## Ni₃Pd₃CoMn (space group P4mm), Mg_{Mn}, 1 in 4
PBEsol results
a-axis length: 3.711 Å
length of lattice vector c: 7.240 Å
average distance from the impurity site to the 12 nearest atoms: 2.628 Å
per-atom volume change ΔV/V0: 0.576 %

## CaRuGa2 (space group R-3m), neutral Ca vacancy, 32-atom cell
HSE06 results
DOS near EF (about ±0.4 eV): 0.421 states/eV per atom

## In₅PdY₂Dy (space group Amm2)
MACE-MPA-0 (machine-learned potential) results
formation energy: -0.6 eV atom⁻¹

## GaCo₃Fe₂ (space group P-3m1)
r²SCAN results
a-axis length: 4.011 Å
length of lattice vector c: 9.837 Å
density: 8.679 g cm⁻³
⟨dNN⟩: 2.436 Å
shortest interatomic contact: 2.415 Å

## IrCdRbCl₆ (11-20) surface (space group P312), 9.8 Å film
LDA results
remark: doubtful: it includes the strain energy of another functional's geometry
surface energy γ: 0.5 J m⁻²

## PdRh₄ (space group Immm)
PET-OMat-S (machine-learned potential) results
V/N: 14 Å^3/atom

## Ti2Mo2Ru (space group I4/mmm), (110) surface, 6.5 Å film
r²SCAN results
calculated Eg: 0.0 eV

## trivanadium tetrasulfide (010) surface (space group C2/m), 7.9 Å film
PBEsol results
remark: not the ground state
DOS near EF (about ±0.2 eV): 0.785 states/eV per atom
spin polarisation near the Fermi level: 36.13 %
highest spin magnetic moment among all atomic sites: 1.530 μB

## Ga₃AuBa₂Ge₄ (space group P-4m2)
rev-vdW-DF2 results
DOS near EF (about ±0.4 eV): 0.342 states/eV per atom

## AcKSeTe (space group R3m)
PBEsol results
bulk modulus K: 28 GPa

## Mg3BN3 (space group P4/mmm), Be substituting for Mg (4-fold site), 1 in 12
HSE06 results
remark: doubtful: it includes the strain energy of another functional's geometry
substitution energy E_sub: 0.8 eV

## InCuLa (space group P31m)
HSE06 results
DOS near EF (about ±0.4 eV): 0.518 states/eV per atom

## BeMnSe₂ (space group P-4m2)
SCAN results
magnetic moment: 1.2 μB per atom

## Co₂Ti₁₃ (space group P-1), Ti_{Co}⁰, 30-atom cell, Ti-rich
r2SCAN+rVV10 results
energy of formation: 1.2 eV

## Ga2GeO5 (space group Pnnm)
r2SCAN+D3(BJ)-ATM results
formation energy: -2.0 eV atom⁻¹

## Mo₆Ta₅Hf (001) surface (space group Immm), 20.4 Å film
r²SCAN results
surface energy γ: 2.8 J m⁻²